Computed values

When IrOs2Ru (Amm2, #38) is calculated with r2SCAN meta-GGA, the net spin moment is 0.00 μB per atom.

When ordered Hg0.5Zn0.5Se (C2/c, #15) is calculated with r2SCAN meta-GGA, the net spin moment is 0.00 μB per atom.

When NiWB (P-62m, #189) is calculated with r2SCAN meta-GGA, the net spin moment is 0.00 μB per atom.

We ran r²SCAN+rVV10 on PtZnS2 (P-3m1, #164) and found that its net spin moment is 0.00 μB per atom.